First-principles data

Formula	Symmetry	Case	Functional	Computed energy gap [eV]	experiment
rhombohedral HgMgI2	R-3m, #166	-	optPBE-vdW	2.9	-
orthorhombic Pu (plutonium)	Fddd, #70	(001) facet, 10.5 Å thick film	DFT (PBEsol)	0.0	bulk Pu (γ, orthorhombic, Fddd): band gap = 0 eV (metallic, no gap)